[harmonic transition-state theory on r2SCAN+rVV10//rev-vdW-DF2] the reaction Ni(acac)2* → Ni(CH3C(O)CC(CH3)O)(acac)* + H* on Al/Ni-terminated NiAl(110) precovered with 21.9 Ni per nm², 1.64 nm² cell, acac: acetylacetonate (remark: the same calculation in rev-vdW-DF2 missed its lab check on clean surfaces' barriers; may include the slab's own magnetism; the program warned about an electronic state; the surface itself rearranges; may be too fast, as any rise to the separated fragments isn't counted): log10 of the forward rate constant in s⁻¹ (200 °C) = 3.7, log10 of the forward rate constant in s⁻¹ (300 °C) = 5.3, log10 of the forward rate constant in s⁻¹ (400 °C) = 6.4